Calculated properties

formula & symmetry & case & method & remark & result \\
\hline
grain boundary diffusion of N in bcc Ta along the Σ3(112)[1$\bar{1}$0] symmetric tilt boundary & - & - & PBEsol & the same calculation in r2SCAN missed its lab check & E$_{seg}$ relative to the most stable bulk Ta site (negative = bound) -0.42 eV \\
amorphous MgAl$_2$O$_4$ network & - & one triplet O2 molecule, energetically preferred site in one glass model, centered 2.47 Å from the nearest atom of the unperturbed network, closest approach O–Al at 2.32 Å & PBE0-D3(BJ) on r2SCAN+rVV10 geometries & not checked against measurements; a learned potential made the glass; the search can miss sites where the gas takes an electron or reacts; the gas is partly an ion, which semilocal DFT favours & energy of solution from the gas phase (negative if energetically favourable) 1.63 eV \\
Si/Ti-terminated C54-TiSi$_2$(131) with one Ti atom at 2.8 Å depth replaced by In & - & indexed with a < b < c & r2SCAN+rVV10 on rescaled rev-vdW-DF2 geometries & the same calculation in rev-vdW-DF2 missed its lab check on pure metals & substitution energy E$_{sub}$ with InH$_3$ gas minus 3/2 H$_2$ as the In reservoir and solid Ti as the Ti reservoir 2.03 eV; solute segregation energy (zero at the corresponding site 4.6 Å deep, negative where this site is more stable) 0.17 eV \\
alpha-quartz GeO$_2$ & - & Mn atom occupying a Ge lattice site (Mn$_{\mathrm{Ge}}$) & HSE06 & less sure for a partly filled d or f shell; a charge may not be stable; the host's gap may be too narrow; this method missed its lab check & (-2/-1) thermodynamic transition level above the valence band edge 5.32 eV; (-2/-1) thermodynamic transition level below the conduction band edge 0.26 eV \\
a free-standing (111) film of 6 cation layers cut from polar orthorhombic (Pca21) HfO2 & - & polar axis c, with 1 × (OH⁻ added on the positive face and H⁺ added on the negative face), doped with 2 N for O and 1 O vacancy per 45 Å² cell, dopants in the outermost cation layer at the polarization's positive face & LDA on r2SCAN+rVV10 geometries & the same calculation in r2SCAN+rVV10 missed its lab check; includes a lasting rearrangement of the host; the doped film is only metastable with the dopants in the middle & segregation energy relative to the middle of the film (negative if favorable) -0.982 eV per N \\
gas-phase reaction Ru(cymene) + Si(OH)3(Si(OH)3) → Ru(Si(OH)3)2(cymene) & - & second reactant: a molecular model of an oxygen vacancy, which is an Si-Si bond; surface modeled: silica; cymene: p-cymene & collision theory for hard spheres 5 Å across & not checked against measurements; no saddle was found, and the real rate may be far lower; needs a change of spin, so may be far slower & log10 of the upper limit to the high-pressure rate constant (cm³ molecule⁻¹ s⁻¹) for the triplet pathway at 100 °C -9.6; log10 of the upper limit to the high-pressure rate constant (cm³ molecule⁻¹ s⁻¹) for the triplet pathway at 200 °C -9.6; log10 of the upper limit to the high-pressure rate constant (cm³ molecule⁻¹ s⁻¹) for the triplet pathway at 300 °C -9.6; log10 of the upper limit to the high-pressure rate constant (cm³ molecule⁻¹ s⁻¹) for the triplet pathway at 400 °C -9.5 \\
rhombohedral FOY & R$\bar{3}$m & Re atom occupying an Y lattice site (Re$_{\mathrm{Y}}$) & G0W0 from r2SCAN + r2SCAN relaxation energies & spin-orbit coupling matters here, and is left out; less sure for a partly filled d or f shell; a charge may not be stable; an unsure finite-size correction; the carriers may be the host's own; the host's gap may be too narrow; not converged with the cell's size; not checked against measurements & (-4/-3) thermodynamic transition level above the valence band edge 6.95 eV \\
*CHNH → *CNH + *H on the Al/Ru-terminated RuAl(110) facet & - & - & rev-vdW-DF2 & not checked against measurements & surface reaction energy ΔE, each adsorbate in its own cell 0.03 eV \\
AlSc & Pm$\bar{3}$m & germanium impurity atoms dissolved, chemical-potential range limited by precipitation of the pure elements or by vacancies forming spontaneously, without other compounds as competing phases & RPBE on r2SCAN geometries & the same calculation in r2SCAN missed its lab check; this route is in doubt & equilibrium E$_a$ for Sc-vacancy-assisted diffusion from the ground-state site, Sc-rich 3.97 eV; Q (V_Al mechanism, equilibrium, Sc-rich, from the most stable site) 2.56 eV; Q (V_Sc mechanism, equilibrium, Al-rich, from the most stable site) 1.37 eV; equilibrium E$_a$ for Al-vacancy-assisted diffusion from the ground-state site, Al-rich 3.42 eV \\
tetragonal SrTiO$_3$(001) surface with SrO termination, bare to begin with, plus 14.9 adsorbed HF per nm² & - & removal of one surface atom as H2O(g), 1.21 nm² surface cell & HSE06//r2SCAN+rVV10 & not checked against measurements; a rebuilt layer, which a real surface needn't reach; an upper bound & energy cost of removal at the easiest site found, with any ligands abstracted from the surface 0.74 eV \\
bare Ag(111) & - & ordered monolayer of the sulfonic acid C18H38O3S (R-SO3H → RSO3* + ½ H2, R = octadecyl), 3.97 molecules per nm², 2 per cell & rev-vdW-DF2 & - & tail gauche bond count 0 per cell; average number of molecule–surface bonds 3 per molecule; mean O_ads–Ag_surf bond length 2.34 Å \\
amorphous oxide with a metal composition of In:Ga:Zn = 2:3:1 & - & Zn atom (neighbours O at 1.94, 1.95, 2.05 and 2.39 Å; H at 1.67 Å; nearest metal Zn at 2.93 Å; 1.67 Å from the defect) at interstitial H (charge -1; as H on metal; nearest metals Zn at 1.7 Å, Ga at 2.0 Å, In at 2.2 Å, In at 2.3 Å and Zn at 2.9 Å) & r2SCAN & not checked against measurements; a learned potential made the glass; usually not the lowest form at this charge; without the cell's charged background, about 0.2 eV higher per unit of positive charge; with the core hole its sign may differ & initial-state chemical shift of the Zn 1s binding energy from its mean in the defect-free film 0.02 eV; defect-induced initial-state shift in the Zn 1s binding energy of the same atom 0.00 eV \\
polar orthorhombic (Pca21) HfO2 with Y on 6.25% of the cation sites and Nb on 6.25% of the cation sites & - & (001) film at -2% biaxial strain, one quasi-random Hf28Y2Nb2O64 cell, lowest unconstrained path found for polarization reversal in 32 formula units & HSE06 on r2SCAN+rVV10 geometries & - & calculated bandgap (at the transition state) 4.70 eV \\
cubic Y2O3 & Ia-3 & Al on Y's site next to Hf on Y's site, charge +1, on the Y site with 6 O at 2.25 to 2.33 Å and the Y site with 6 O at 2.28 Å & r2SCAN & such values missed their lab check & initial-state shift in O 1s core-electron binding energy (ΔCEBE) from its perfect-crystal value, for a single atom 3.6 Å from the defect center 0.44 eV; initial-state shift in O 1s core-electron binding energy (ΔCEBE) from its perfect-crystal value, for a single atom 3.9 Å from the defect center 0.31 eV; initial-state shift in O 1s core-electron binding energy (ΔCEBE) from its perfect-crystal value, for a single atom 4.0 Å from the defect center 0.31 eV \\
gaseous SiF2Br2 & - & name: dibromodifluorosilane & binary-encounter-Bethe (BEB) theory on Hartree-Fock orbitals with an ωB97M-V threshold & this method missed its lab check & peak electron-impact TICS 10.9 Å² \\
a-InGaO (In:Ga = 1:2) & - & Ga atom (bonded to 4 O; 2.83 Å from the defect) at interstitial H (charge +1; as a hydroxyl; nearest metals Ga at 2.2 Å, Ga at 2.4 Å, Ga at 2.7 Å, Ga at 2.7 Å and Ga at 2.8 Å) & LAK on r2SCAN geometries & such values missed their lab check; a learned potential made the glass; includes a lasting rearrangement of the glass & ⁷¹Ga quadrupolar coupling constant C_Q 19.5 MHz \\
Al(111) (clean surface) & - & O atom (in CO; bonded to C; O-C 1.21 Å) of the adsorbed product of the step Co(C5H5)(CO)* → Co(C5H5)* + CO* (earlier: CoCp(CO)2 dissociates at its bond to CO), surface concentration Γ = 0.91 nm⁻² & r2SCAN on r2SCAN+rVV10 geometries & the product may have lower forms & ground-state Bader charge of O -1.12 e; Bader charge on O in the core-hole state, including the charge of the hole -0.76 e; ΔN$_{Bader}$ of the adsorbate (core-hole state minus ground state, overestimates charge transfer) 1.14 \\
rutile O$_2$Sn & P4$_2$/mnm & Nb-Zn pair (Nb$_{\mathrm{Sn}}$–Zn$_{\mathrm{Sn}}$), charge +1, spin 1, about C1 symmetry, nucleus: Zn with 4 O at 1.93 to 2.22 Å, part of the defect, 2.32 Å from the atom with the most spin & HSE06 & the isotropic part lacks core polarization & ⁶⁷Zn principal hyperfine coupling constant (smallest in magnitude) -6.16 MHz; ⁶⁷Zn HFC tensor eigenvalue of intermediate magnitude -7.05 MHz; ⁶⁷Zn HFC tensor eigenvalue of greatest magnitude -7.42 MHz \\
amorphous In-Ga oxide (In:Ga = 2:1) & - & H atom (of a hydroxyl; nearest O at 0.971 and 2.48 Å; its O has Ga at 2.04 Å (which has 6 O), In at 2.32 Å (5 O), In at 2.39 Å (6 O)) at interstitial H (charge +1; as a hydroxyl; nearest metals Ga at 2.4 Å, In at 2.6 Å, Ga at 2.9 Å, In at 2.9 Å and In at 3.1 Å) & LAK on r2SCAN geometries & such values missed their lab check, which had only other elements; a learned potential made the glass & ²H quadrupolar coupling constant (C_Q) 0.286 MHz; asymmetry parameter of the nuclear quadrupole interaction 0.04 \\
a-InGaZnO$_4$ at a low density of 5.53 g/cm³ & - & Zn atom (bonded to 4 O; 3.98 Å from the defect) at an O vacancy with one H 4.3 Å away (charge +1; as H on metal; the missing O was bonded to 3 Ga and 1 Zn; the metals nearest to the vacant site are Ga at 2.1 Å, Zn at 2.2 Å, Ga at 2.4 Å, Ga at 2.5 Å and Ga at 3.1 Å) & r2SCAN & such values missed their lab check; a learned potential made the glass; the structure isn't a minimum in HSE06 & electric quadrupole interaction constant C_Q(⁶⁷Zn) -27.1 MHz; asymmetry parameter of the nuclear quadrupole interaction 0.80 \\
cleavage by aqueous H$_2$F$_3$⁻ of the Si–O bond in the PSG cluster model Si(OH)$_3$-OPO(OH)$_2$ & - & extra explicit waters: 3, etchant: 1 M, mechanism: associative & ωB97M-V/SMD//B3LYP-D4 & this method missed its lab check & E$_{el}$(product complex) − E$_{el}$(separated reactants) -111.0 kJ/mol \\
gas-phase dissociative electron attachment e⁻ + TeH(OtBu) → Te(OtBu) + H⁻ & - & - & B2GP-PLYP-D3(BJ)//ωB97X-D3(BJ) & not checked against measurements & reaction threshold energy from thermochemistry at 0 K 1.99 eV \\
amorphous In-Ga oxide (In:Ga = 1:5) & - & O atom (bonded to 1 In and 2 Ga at 1.89 to 2.17 Å), defect-free, quenched sample 4 & HSE06 on r2SCAN geometries & such values missed their lab check; a learned potential made the glass & nuclear quadrupole coupling constant C_Q of ¹⁷O 4.04 MHz \\
bare MgO(100) & - & etch step PF3(g) → F (on 2 Mg) + PF2 (on 2 Mg and 1 O), with the surface's Mg-O parted (PF3 breaking its P-F bond), 1.41 nm² cell & r2SCAN+rVV10 & the saddle covers only a later part of the step; the saddle may be that of another motion & fluorine–phosphorus separation in the transition state for the bond that breaks 3.39 Å \\
CW & P$\bar{6}$m2 & Y diffusion by exchange with a vacancy, at a W lattice site with a paired W vacancy, rich limits bounded by the pure elements or by spontaneously forming vacancies, no competing compounds included & r2SCAN & this method missed its lab check; may not be converged with the cell's size; diffusion in real samples may be far faster & activation energy for diffusion including vacancy formation in the tungsten-rich limit 9.30 eV; activation energy for diffusion including vacancy formation in the carbon-rich limit 8.83 eV \\
AlN (wurtzite), Be content 4.17% and Ge content 4.17% of cation sites & - & zero stress, one Al$_{44}$Be$_2$Ge$_2$N$_{48}$ SQS supercell, coherent switching path through the planar layered-hexagonal structure & r2SCAN & not checked against measurements & ferroelectric switching barrier 256.4 meV per formula unit; energy difference between the reversed and initial states at fixed dopant positions 0.5 meV per formula unit; spontaneous polarisation along c, taken as half the switched charge 136.0 μC/cm² \\
Si–Si cleavage step in silicon wet etching by aqueous HF$_2$⁻ with NH$_4$⁺ (cluster model SiHF$_2$-SiH$_3$) & - & reactants plus 3 explicit H2O, preformed etchant complex conc. 1 M, associative mechanism & DLPNO-CCSD(T)/CBS//B3LYP-D4 plus ωB97M-V/SMD solvation & this method missed its lab check & G(reactant complex) − G(separated reactants) at 25 °C 28.2 kJ/mol; Gibbs free energy change at 25 °C from the separated reactants to transition state 1 (Si-F bond-forming step) 27.5 kJ/mol; Gibbs energy change from the separated reactants to the first intermediate (adduct) at 25 °C 4.8 kJ/mol; ΔG(separated reactants → TS2) for Si–F bond formation with transfer of H at 25 °C 50.7 kJ/mol; G$_{rel}$ of intermediate 2 (adduct, 25 °C, reference: reactants at infinite separation) 42.9 kJ/mol; ΔG of the third saddle point relative to separated reactants, breaking of the Si-Si bond, 25 °C 75.0 kJ/mol \\
the reaction SiH2I2* → SiHI2* + H* on Si-terminated IrSi(011) (axes b < a < c) precovered with 8.3 I per nm² & - & 1.57 nm² cell & RPBE//rev-vdW-DF2 & not checked against measurements; the layer rearranges into a higher form than its reference, and a lower one may exist; an adsorbed state may be short-lived & surface reaction energy ΔE, each adsorbate in its own cell 1.70 eV \\
alpha-GaN & - & Fe-Si pair (Fe$_{\mathrm{Ga}}$–Si$_{\mathrm{Ga}}$), charge 0, C1 symmetry, local vibrational mode: the highest of 8, mainly a stretch of N-Si & RPBE at r2SCAN's lattice & - & harmonic wavenumber 827 cm^-1 \\
Mo3Si & Pm-3n & Cr3Si-type structure, in tension along [110], other stresses relaxed & r2SCAN & - & length of the most stretched Mo–Si bond at 12.5% tensile strain 3.052 Å; length of the most stretched Mo–Si bond at 15% tensile strain 3.119 Å; length of the most stretched Mo–Si bond at 17.5% tensile strain 3.187 Å \\
solid Fe(tmeda)(hfac)2 & - & crystalline molecular solid, C2/c symmetry, primitive-cell Z = 2 & PBE0-D4//rev-vdW-DF2 & the same calculation in rev-vdW-DF2 missed its lab check on differences between like compounds; melting and decomposition are ignored; this method overstates metal-organics' vapor pressures, on average over tenfold; a very soft mode may overstate the entropy and pressure & log10 VP (Pa, 25 °C) 1.9; log10 VP (Pa, 50 °C) 3.2; log10 VP (Pa, 100 °C) 5.3; log10 VP (Pa, 150 °C) 6.9; sublimation temperature at 1 Torr vapor pressure 303 K \\
exchange reaction SnH$_3$(CH$_3$)(g) + AlH$_3$(g) → SnH$_4$(g) + AlH$_2$(CH$_3$)(g) & - & - & transition-state theory with Eckart tunneling on PBE0-D3(BJ)//ωB97X-D3(BJ) & not checked against measurements & common logarithm of the high-pressure limiting rate coefficient in cm³ molecule⁻¹ s⁻¹ at 100 °C -17.9; common logarithm of the high-pressure limiting rate coefficient in cm³ molecule⁻¹ s⁻¹ at 200 °C -16.8; common logarithm of the high-pressure limiting rate coefficient in cm³ molecule⁻¹ s⁻¹ at 300 °C -16.1; common logarithm of the high-pressure limiting rate coefficient in cm³ molecule⁻¹ s⁻¹ at 400 °C -15.6 \\